First-principles data

Q: What does r2SCAN give for Fe4CoSiB2 (I4/mcm)?
A: The plasma energy is 3.83 eV, the r.m.s. Fermi speed is 2.82 ×10⁵ m/s, the product of resistivity and mean free path is 12.3 ×10⁻¹⁶ Ω m², the minimum plasma frequency is 3.78 eV, the maximum Drude plasma frequency is 3.94 eV and the figure of merit ρλ along the optimal transport axis is 11.1 ×10⁻¹⁶ Ω m².

Q: What does r2SCAN give for Pd2Au2Zn5 (P-1)?
A: The plasma energy is 6.53 eV, the r.m.s. Fermi speed is 9.49 ×10⁵ m/s, the product of resistivity and mean free path is 11.8 ×10⁻¹⁶ Ω m², the minimum plasma frequency is 6.31 eV, the maximum Drude plasma frequency is 6.78 eV and the figure of merit ρλ along the optimal transport axis is 11.3 ×10⁻¹⁶ Ω m².

Task: estimate the r2SCAN result for YNiGe (Pnma).
Answer: plasma energy 3.54 eV, r.m.s. Fermi speed 3.95 ×10⁵ m/s, product of resistivity and mean free path 16.3 ×10⁻¹⁶ Ω m², minimum plasma frequency 3.09 eV, maximum Drude plasma frequency 4.27 eV and figure of merit ρλ along the optimal transport axis 10.9 ×10⁻¹⁶ Ω m²

Q: What does r2SCAN give for Sr2Rh4Ga3Sn (P-4m2)?
A: The plasma energy is 3.82 eV, the r.m.s. Fermi speed is 4.71 ×10⁵ m/s, the product of resistivity and mean free path is 17.0 ×10⁻¹⁶ Ω m², the minimum plasma frequency is 2.72 eV, the maximum Drude plasma frequency is 4.26 eV and the figure of merit ρλ along the optimal transport axis is 13.8 ×10⁻¹⁶ Ω m².

Task: estimate the r2SCAN result for Zr4CoC2 (Cmcm).
Answer: plasma energy 2.25 eV, r.m.s. Fermi speed 2.85 ×10⁵ m/s, product of resistivity and mean free path 30.9 ×10⁻¹⁶ Ω m², minimum plasma frequency 1.45 eV, maximum Drude plasma frequency 3.21 eV and figure of merit ρλ along the optimal transport axis 17.0 ×10⁻¹⁶ Ω m²

Task: estimate the r2SCAN result for LaIrSiH (P4/nmm).
Answer: plasma energy 3.43 eV, r.m.s. Fermi speed 4.34 ×10⁵ m/s, product of resistivity and mean free path 19.2 ×10⁻¹⁶ Ω m², minimum plasma frequency 3.32 eV, maximum Drude plasma frequency 3.49 eV and figure of merit ρλ along the optimal transport axis 17.5 ×10⁻¹⁶ Ω m²

Task: estimate the r2SCAN result for LaFe6Si6 (P6/mmm).
Answer: plasma energy 2.06 eV, r.m.s. Fermi speed 2.41 ×10⁵ m/s, product of resistivity and mean free path 29.9 ×10⁻¹⁶ Ω m², minimum plasma frequency 1.69 eV, maximum Drude plasma frequency 2.22 eV and figure of merit ρλ along the optimal transport axis 26.5 ×10⁻¹⁶ Ω m²

Q: What does r2SCAN give for Ta2WFe (P4/mmm)?
A: The plasma energy is 5.37 eV, the r.m.s. Fermi speed is 5.33 ×10⁵ m/s, the product of resistivity and mean free path is 9.98 ×10⁻¹⁶ Ω m², the minimum plasma frequency is 5.35 eV, the maximum Drude plasma frequency is 5.39 eV and the figure of merit ρλ along the optimal transport axis is 9.76 ×10⁻¹⁶ Ω m².

Q: What does r2SCAN give for Ti2Ni9Ga (P4/mmm)?
A: The plasma energy is 2.34 eV, the r.m.s. Fermi speed is 2.33 ×10⁵ m/s, the product of resistivity and mean free path is 27.5 ×10⁻¹⁶ Ω m², the minimum plasma frequency is 2.16 eV, the maximum Drude plasma frequency is 2.43 eV and the figure of merit ρλ along the optimal transport axis is 24.9 ×10⁻¹⁶ Ω m².

Task: estimate the r2SCAN result for BaMg3Al (P21/m).
Answer: plasma energy 3.11 eV, r.m.s. Fermi speed 4.42 ×10⁵ m/s, product of resistivity and mean free path 24.9 ×10⁻¹⁶ Ω m², minimum plasma frequency 2.01 eV, maximum Drude plasma frequency 3.86 eV and figure of merit ρλ along the optimal transport axis 17.3 ×10⁻¹⁶ Ω m²

Task: estimate the r2SCAN result for Y3Pt12Zn (P4/mmm).
Answer: plasma energy 3.85 eV, r.m.s. Fermi speed 3.47 ×10⁵ m/s, product of resistivity and mean free path 13.0 ×10⁻¹⁶ Ω m², minimum plasma frequency 2.58 eV, maximum Drude plasma frequency 4.35 eV and figure of merit ρλ along the optimal transport axis 10.5 ×10⁻¹⁶ Ω m²

Q: What does r²SCAN+rVV10 give for Nd7AsBr12 (R-3)?
A: The plasma energy is 0.65 eV, the r.m.s. Fermi speed is 1.82 ×10⁵ m/s, the product of resistivity and mean free path is 233 ×10⁻¹⁶ Ω m², the minimum plasma frequency is 0.46 eV, the maximum Drude plasma frequency is 0.92 eV and the figure of merit ρλ along the optimal transport axis is 120 ×10⁻¹⁶ Ω m².